When the reaction Hf(NMe2)4 → HfC8H24N4(H)* (in which the surface's O-H bond parts, with what it took from the surface in brackets; Hf(NMe2)4 = tetrakis(dimethylamido)hafnium) at a full inhibitor layer of 1-hexyne (bound by BuCCH + OH* → C6H9* + H2O; 5.0 per nm²), less one molecule per cell, on a-HfO2 slab with 6.7 surface OH per nm² (1.19 nm² cell, gas at 10 Pa) is calculated with transition-state theory on rev-vdW-DF2//r2SCAN+rVV10 (remark: not checked against measurements; from a constrained structure, not a true saddle; one patch of a glass that a learned potential made; the product can fall back, so it assumes a further step that takes 1 s; the top may be a constrained point on the way into the layer; with estimated vibrations), the log10(r_net / s⁻¹) per site at 150 °C, competing reactions neglected is -16.0, the log10(r_net / s⁻¹) per site at 250 °C, competing reactions neglected is -17.0 and the log10(r_net / s⁻¹) per site at 350 °C, competing reactions neglected is -17.6.
We ran r2SCAN+rVV10 on the reaction Ru(tmm)(CO)3 → C7H5O3Ru* + H* (by C-H scission; Ru(tmm)(CO)3 = tricarbonyl(trimethylenemethane)ruthenium) on clean Cu(100) (1.01 nm² cell) and found that its d_TS(C–H) of the bond cleaved in the reaction is 1.81 Å and its lower bound on ν_imag of the transition state is 805 1/cm.
When the reaction O-[C3H9Si]* + ZrCp(NMe2)3 → O-Zr(C5H5)(NMe2)2* + [C3H9Si]NMe2 (ZrCp(NMe2)3 = (cyclopentadienyl)tris(dimethylamido)zirconium) at a full inhibitor layer of (dimethylamino)trimethylsilane (bound by SiMe3(NMe2) + H* → SiC3H9* + C2H7N; 2.8 per nm²), less one molecule per cell, on amorphous SiO2 with 4.1 OH per nm² (1.45 nm² cell, gas at 10 Pa) is calculated with transition-state theory on HSE06-D3(BJ)//r2SCAN+rVV10 (remark: not checked against measurements; a higher saddle may lie on the way; from a constrained structure, not a true saddle; one patch of a glass that a learned potential made; the slab has a lower form; with estimated vibrations), the log10(k/s⁻¹) from the adsorbed state at 250 °C is -17.1.
We ran transition-state theory on optB88-vdW//r2SCAN+rVV10 on the reaction Mo(CO)6 → Mo(CO)5* + CO* at a full inhibitor layer of 1,2,4-triazole (bound by triazole → C2H2N3* + ½ H2; 5.6 per nm²), less one molecule per cell, on bare TiN(100) (1.78 nm² cell, gas at 10 Pa) (remark: not checked against measurements; from a constrained structure, not a true saddle; its electronic state is in doubt; the final products' energy is unknown; with estimated vibrations) and found that its log10(r_net / s⁻¹) per site at 150 °C, competing reactions neglected is -42.5, its log10(r_net / s⁻¹) per site at 250 °C, competing reactions neglected is -34.8 and its log10(r_net / s⁻¹) per site at 350 °C, competing reactions neglected is -29.5.
We ran transition-state theory on optB88-vdW//r2SCAN+rVV10 on the reaction Ru(acac)2(CO)2 → Ru(acac)(CO)2* + acac* (Ru(acac)2(CO)2 = bis(acetylacetonato)dicarbonylruthenium) at a full inhibitor layer of butanethiol (bound by BuSH → C4H9S* + ½ H2; 5.7 per nm²) on clean Ru(0001) (1.57 nm² cell, gas at 10 Pa) (remark: not checked against measurements; a structure isn't fully relaxed; a surface atom is drawn up, over an unknown barrier; from a constrained structure, not a true saddle; with estimated vibrations) and found that its log10(k/s⁻¹) from the adsorbed state at 250 °C is -61.3.
We ran optB88-vdW//r2SCAN+rVV10 on the reaction W-[C4H11Si]* + HfCl4 → W-HfCl3* + [C4H11Si]Cl at a full inhibitor layer of butylsilane (bound by SiH3(nBu) → SiC4H11* + ½ H2; 4.7 per nm²) on bare W(110) (1.48 nm² cell) (remark: not checked against measurements; from a constrained structure, not a true saddle) and found that its energy of the transition state with respect to the separated reactants is 2.54 eV and its reaction barrier from the adsorbed state is 3.03 eV.